DFT results

Compound & Symmetry & System & Theory & Remark & Density of states within about 0.2 eV of the Fermi level [states/eV per atom] \\
\hline
Nb$_{2}$Ru$_{6}$TaTi$_{3}$ (10-10) & P-3m1, trigonal & 3.8 Å film & HISS & doubtful & 0.631 \\